Zn(OH)4²⁻ ion in water solution, singlet with a tetrahedral ligand arrangement; B3LYP-D4/C-PCM with no outer waters; d_min(Zn–OH): 1.993 Å; length of the longest zinc–hydroxide bond: 1.999 Å